- a-SiAlON (28.7 at.% Si, 11.7 at.% Al, 29.2 at.% O and 30.4 at.% N): r2SCAN (remark: a learned potential made the glass) static dielectric constant 7.06